Simulation summary

- CoGe4HfPd5 in #38: PET-OMat-S (machine-learned potential) (remark: doubtful: the cell and its end members may not have kept one structure) excess enthalpy over a mechanical mixture of P-6m2 Co6HfGe4 and P-6m2 Pd6HfGe4 10.08 meV atom⁻¹
- Co3Ge4HfPd3 in #6: AM05 (remark: doubtful: it includes the strain energy of another functional's geometry) excess enthalpy over a mechanical mixture of P-6m2 Co6HfGe4 and P-6m2 Pd6HfGe4 43.48 meV atom⁻¹